Simulation summary

Crystal  Case  Theory  Remark  N-on-Mo defect formation energy E_f (chemical potentials: gas-phase NH₃ − 3/2 H₂ for N, elemental solid for Mo) [eV]
N in place of one Mo atom 4.0 Å below the stepped Mo(321) surface  N relaxes off the site  RPBE on rescaled rev-vdW-DF2 geometries  the same calculation in rev-vdW-DF2 missed its lab check on pure metals  2.72